DFT-HSE06 run on Mg2LaAs2 (P-3m1), +1.5% biaxial strain in the (0001) plane finished: calculated band gap = 0.00 eV
DFT-PBEsol run on Nb2SrBa3O9 (P-3m1, trigonal), +1.2% axial strain in the [11-20] direction (remark: doubtful: the result may have an error that comes from the set-up or the analysis) finished: electron effective mass = 0.91 m_0
DFT-HSE06 run on BeCd2SeTe2 (Imm2), on the lattice of BeZn2SeTe2 finished: electron effective mass = 0.38 m_0
DFT-HSE06 run on CuHfSiAs (P4/nmm, tetragonal) (remark: doubtful: it includes the strain energy of another functional's geometry) finished: formation energy = -0.65 eV per atom
DFT-r2SCAN run on WNbTaHfSi2 (Ama2, orthorhombic) finished: mass per unit volume = 11.84 g/cm3, average nearest-neighbor distance = 2.603 angstrom, a-axis lattice constant = 5.077 angstrom, b-axis lattice constant = 8.750 angstrom, lattice parameter c = 8.745 angstrom
DFT (LDA) run on Al2NbZr3N2 (P3m1, trigonal) (remark: doubtful: it includes the strain energy of another functional's geometry) finished: formation energy = -1.21 eV per atom
RPA@r2SCAN run on B19 MoIr (Pmma) finished: formation energy = -0.37 eV per atom
mBEEF run on BiFe2SbO8 (Immm, orthorhombic) finished: net spin moment = 0.00 Bohr magnetons per atom
DFT-HSE06 run on ScCsS2 (P6_3/mmc, hexagonal), external pressure of 1 GPa finished: electron effective mass = 0.51 m_0
DFT-PBEsol run on WCoY2O6 (R-3, rhombohedral), ferromagnetic order finished: mean atomic volume = 11.3 A^3/atom
optB86b-vdW run on SiN2 (Pa-3), +2.4% biaxial strain in the (001) plane finished: electron effective mass = 0.63 m_0
HSEsol+SOC run on GaCr4 (I4/m, tetragonal) finished: near-Fermi-level density of states (DOS, window half-width ≈ 0.2 eV) = 0.460 states/eV per atom